Simulation summary

According to optB88-vdW//rev-vdW-DF2, the formation of adsorbed atomic Al and adsorbed N(CH$_3$)$_3$ from Al(N(CH$_3$)$_3$)* on Co(0001) (remark: this method puts whole depositions too far uphill) has a reaction energy (each species adsorbed separately) of 0.35 eV. According to PBEsol on rescaled r2SCAN geometries (VASP), B on In's site at the intrinsic stacking fault on (111) in InSb (space group F-43m) (charge 0) (remark: not checked against measurements; the reference site may not be converged) has a segregation energy (on the site nearest the fault plane, negative if bound) of 0.031 eV and a segregation energy (on the lowest site near the fault, negative if bound) of 0.001 eV. At the LAK + Boltzmann transport with a constant mean free path level, Pt2Al3 (space group P-3m1) (r2SCAN structure) (remark: the same calculation in r2SCAN missed its lab check) shows an ordinary weak-field Hall coefficient at 295 K (negative if electron-like) (field along a) of 4.12 ×10⁻¹⁰ m³/C, an ordinary weak-field Hall coefficient at 295 K (negative if electron-like) (field along c) of 4.86 ×10⁻¹⁰ m³/C and an ordinary weak-field Hall coefficient at 295 K (negative if electron-like) (averaged over directions) of 4.37 ×10⁻¹⁰ m³/C. At the r2SCAN+rVV10 level, the reaction Ru(PhEt)(Et-chd) → Ru(PhEt)* + Et-chd* (Ru(PhEt)(Et-chd) = (1-ethyl-1,4-cyclohexadiene)(ethylbenzene)ruthenium) at a full inhibitor layer of butanal (bound by butanal → C4H7O* + ½ H2; 5.6 per nm²), less one molecule per cell, on bare TiN(100) surface (A = 1.78 nm² per cell) (remark: not checked against measurements; a structure isn't fully relaxed; from a constrained structure, not a true saddle) shows a transition-state energy (relative to the separated reactants) of 4.25 eV, an activation barrier (from the adsorbed state) of 5.01 eV and a shift of the transition-state energy by the inhibitor (inhibited less uninhibited surface, each at its best site) of 4.15 eV. According to HSE06 on r2SCAN geometries, an O atom (bonded to 1 Ga and 2 Zn at 1.79 to 1.92 Å) in amorphous In-Ga-Zn oxide (In:Ga:Zn = 1:3:2) (defect-free, quenched sample 3) (remark: such values missed their lab check; a learned potential made the glass) has a quadrupole coupling C_Q of ¹⁷O of 4.85 MHz. At the DD-r2SCAN level, S substituting for N (S$_{N}$) in cubic BN (ground-state structure at each charge state q) (remark: not checked against measurements) shows a relaxation volume (charge +1, Fermi level at the valence band top) of 9.2 Å³, a relaxation volume (charge +1, Fermi level at the conduction band bottom) of 9.8 Å³, a slope of the formation energy with tensile biaxial strain in the (001) plane (charge +1, Fermi level at the valence band top) of -371 meV/% and a slope of the formation energy with tensile strain under uniaxial stress along [110] (charge +1, Fermi level at the valence band top) of -187 meV/%. At the CCSD(T)//ωB97X-D3(BJ) level, the gas-phase dissociative ionization e⁻ + InMe2Et → InMeEt + CH3⁺ + 2 e⁻ (remark: not checked against measurements) shows a thermochemical threshold energy at 0 K of 12.50 eV. According to optB88-vdW//rev-vdW-DF2, C$_2$H$_5$* on Cu(111) (remark: the same calculation in rev-vdW-DF2 missed its lab check) has a formation energy (against CH4(g) and H2(g)) of 1.61 eV. According to rev-vdW-DF2, As-for-S substitution in a freestanding 1T-phase ZrS$_2$ monolayer (remark: not checked against measurements) has a formation energy when neutral (from solid As and α-S) of 2.89 eV. At the r2SCAN-D4//ωB97X-D3(BJ) level, the gas-phase oxidative addition Ir(acac)(CO)2 + SiH2Cl2 → IrH(SiHCl2)(acac)(CO)2 (acac: acetylacetonate) (remark: the same calculation in ωB97M-V missed its lab check on activation energies) shows an activation enthalpy at 298 K (from separated reactants, singlet path) of 40.7 kJ/mol. At the transition-state theory on optB88-vdW//r2SCAN+rVV10 level, the reaction [C6H17N2Si]* + HfCl4 → Cl* + [C6H17N2Si]HfCl3* at a full inhibitor layer of bis(dimethylamino)dimethylsilane (bound by SiMe2(NMe2)2 → SiC6H17N2* + ½ H2; 1.9 per nm²) on bare Ru(0001) (1.57 nm² cell, gas at 10 Pa) (remark: not checked against measurements; from a constrained structure, not a true saddle; the constraint may raise the top; with estimated vibrations) shows a log10 of the rate constant of the reaction from the adsorbed state in s⁻¹ (250 °C) of 2.0. According to HSE06, Ir substituting for Si (Ir$_{Si}$) in quartz (SiO$_2$) (space group #154) (charge 0, spin 3/2, about C1 symmetry, nucleus: O with 2 Si at 1.61 Å, 3.57 Å from the atom with the most spin) has a principal ¹⁷O hyperfine value (smallest in size) of -1.27 MHz, a principal ¹⁷O hyperfine value (middle in size) of -1.43 MHz, a principal ¹⁷O hyperfine value (largest in size) of -2.53 MHz and a core-polarization part of the isotropic ¹⁷O hyperfine coupling of 0.17 MHz. At the PBEsol level, wurtzite-type Al$_{0.67}$Sc$_{0.33}$N with lanthanum substituted on 16.7% of the cation sites ((0001) film, +1% biaxial strain, one Al$_{24}$Sc$_{16}$La$_8$N$_{48}$ SQS, single-domain) (remark: the same calculation in r2SCAN+rVV10 missed its lab check) shows a piezoelectric constant d33,f of a clamped film (along its normal) of 14.57 pm/V. According to r2SCAN, an In atom (bonded to 6 O at 2.08 to 2.32 Å) in low-density amorphous InGaZnO$_4$ (4.75 g/cm³) (undefected host, quenched structure no. 8) (remark: such values missed their lab check, which had only other elements; a learned potential made the glass) has a quadrupole coupling C_Q of ¹¹⁵In of 176 MHz and a field-gradient asymmetry η of 0.20. At the transition-state theory on ωB97M-V//r2SCAN+rVV10 level, the reaction O-H* + Ru(EtCp)2 → O-Ru(EtCp)* + EtCpH (Ru(EtCp)2 = bis(ethylcyclopentadienyl)ruthenium) at a full inhibitor layer of acetic acid (bound by AcOH + OH* → C2H3O2* + H2O; 5.4 per nm²) on amorphous Al2O3 with 7.2 OH per nm² (1.11 nm² cell, gas at 10 Pa) (remark: not checked against measurements; crowded by its periodic images; from a constrained structure, not a true saddle; one patch of a glass that a learned potential made; the reference layer relaxed to a lower form; the slab has a lower form; with estimated vibrations) shows a log10 of the rate constant of the reaction from the adsorbed state in s⁻¹ (250 °C) of -51.5. At the HSE06 level, O-vacancy defect near the interface of an amorphous Al$_2$O$_3$ film on amorphous InGa$_3$Zn$_2$O$_8$ (a-InGa$_3$Zn$_2$O$_8$ side, 0.3 Å from interface 1, local coordination 1 Al + 1 Ga + 1 Zn) (remark: one site in one model; a metastable level; the glass itself may hold the carrier; not converged with the cell's size; this method missed its lab check; includes rebonding) shows a vertical level above valence band of amorphous InGa3Zn2O8 (charge +1 to 0) of 3.36 eV, a relaxation energy after the vertical transition (charge +1 to 0) of 1.23 eV, a vertical level above valence band of amorphous InGa3Zn2O8 (charge 0 to +1) of 0.64 eV, a relaxation energy after the vertical transition (charge 0 to +1) of 1.49 eV and a mass-weighted displacement ΔQ between the charge states (+1/0) of 17.8 amu^½ Å. At the r2SCAN with HSE06 band edges level, Ni on Si's site in GeSi3 (space group P-4m2) (an ordered alloy, on the 1c site with 4 Si neighbours at a mean 2.36 Å) (remark: this method missed its lab check on levels) shows a zero phonon line (hole capture at charge -1) of 0.52 eV. At the binary-encounter-Bethe (BEB) theory on Hartree-Fock orbitals with an ωB97M-V threshold level, gaseous AlH(OtBu) (name: (tert-butoxo)hydridoaluminium) (remark: not checked against measurements) shows a peak total electron-impact ionization cross section of 15.3 Å² and an electron energy at the peak of the ionization cross section of 73 eV. At the r2SCAN with semicore states level, an In atom (bonded to 5 O at 2.02 to 2.26 Å) in amorphous In-Ga-Zn oxide (In:Ga:Zn = 10:1:1) (defect-free, quenched sample 4) (remark: such values missed their lab check, which had only other elements; a learned potential made the glass) shows a quadrupole coupling C_Q of ¹¹⁵In of -383 MHz. According to scalar-relativistic r2SCAN, an isolated Ar⁰–Ca⁰ atom pair (lowest state identified, spin-unrestricted SCF) has a net number of unpaired spins (0.8 Å apart) of 4, a net number of unpaired spins (0.9 Å apart) of 4, a net number of unpaired spins (1.1 Å apart) of 2, a net number of unpaired spins (1.2 Å apart) of 0.00, a net number of unpaired spins (1.3 Å apart) of 0.00 and a net number of unpaired spins (1.4 Å apart) of 0.00. According to rev-vdW-DF2, P in place of one Ni atom 2.1 Å below the Al/Ni-terminated NiAl(110) surface has a height of P above the clean surface's top atoms of -1.64 Å, a displacement of P from the lattice site of 0.58 Å, a distance from P to the nearest Ni of 2.40 Å, a distance from P to the nearest Al of 2.51 Å, a Bader charge of P of -1.47 e and a largest displacement of a host atom of 0.55 Å. According to HSE06, Y on Zr's site in HfZrO4 (space group P-1) (an ordered alloy) (remark: not checked against measurements) has a highest stable charge of 1 e and a lowest stable charge of -1 e. According to r2SCAN+rVV10, wurtzite-type AlN with magnesium substituted on 16.7% and tantalum on 8.33% of the cation sites ((0001) epitaxial film, -3% biaxial strain, alloy modeled by one Al$_{36}$Mg$_8$Ta$_4$N$_{48}$ SQS) has a mean Born effective charge of N (perpendicular to c) of -2.55 e and a mean Born effective charge of N (along c) of -2.70 e. According to r2SCAN+rVV10 on rescaled r2SCAN geometries, fluorine trapped by the silicon vacancy in hexagonal Pd$_2$Si (space group #189) (the lowest of the inequivalent Si sites, F next to 1 Si, host Si displaced off the lattice sites, including the vacancy's formation, F taken from F2 gas, removed Si referred to the pure element) (remark: not checked against measurements) has a solution energy (without zero-point energy) of 0.47 eV and a solution energy (with zero-point energy from r2SCAN) of 0.48 eV.